r2SCAN+rVV10 run on AlSb (space group F-43m) finished: calculated Eg^dir = 2.09 eV; vs experiment: smallest direct gap 2.3 eV (300 K)
LC-ωPBE run on Cu2SrO2 (space group #141), at the r2SCAN geometry finished: calculated Eg^dir = 7.73 eV; vs experiment: band gap 3.2 eV (p-type)
PBE0 run on SrHI3O9 (space group P21/c) finished: calculated Eg^dir = 5.50 eV
GGA-PBE run on CsLu7Se11 (space group Cmce) finished: calculated Eg^dir = 1.63 eV
BEEF-vdW run on KInS2 (space group C2/c) finished: calculated Eg^dir = 2.11 eV
HSE06, corrected for spin-orbit coupling run on CdSb (space group #61) finished: calculated Eg^dir = 0.75 eV
r2SCAN0 run on YbNaS2 (space group #166) finished: calculated Eg^dir = 3.95 eV
LC-ωPBE run on chalcopyrite GaCuTe2, lattice parameters and atomic positions from r2SCAN+rVV10 finished: calculated Eg^dir = 5.68 eV; vs experiment: band gap 1.18 eV (chalcopyrite)